Computed values

When the etch step (*O)2SiF2 + H2O(g) → (*O)SiF2(OH) + *OH (H2O breaking the Si-O back bond; once the site has reacted with 1 HF) on amorphous SiO$_2$ surface with 1.4 free OH/nm² (at the Si that starts bonded to F at 1.58, F at 1.58, O at 1.59 and O at 1.61 Å, whose 1.61 Å bond breaks, 1.45 nm² cell) is calculated with transition-state theory on HSE06-D3(BJ)//r2SCAN+rVV10 with a ωB97M-V cluster correction (remark: r2SCAN+rVV10 missed its lab check on barriers; one patch of a glass that a learned potential made; one site of one small amorphous model; the surface is metastable, as it has a lower form), the log₁₀ of the barrier-crossing rate (s⁻¹ per free site) from the gas phase at 25 °C and 1 Torr is -12.3, the log₁₀ of the barrier-crossing rate (s⁻¹ per free site) from the gas phase at 250 °C and 1 Torr is -6.3, the log₁₀ of the barrier-crossing rate (s⁻¹ per free site) from the gas phase at 600 °C and 1 Torr is -3.0, the log₁₀[k(25 °C)/s⁻¹] for reaction from the adsorbed complex is -8.7, the log₁₀[k(250 °C)/s⁻¹] for reaction from the adsorbed complex is 0.2 and the log₁₀[k(600 °C)/s⁻¹] for reaction from the adsorbed complex is 4.9.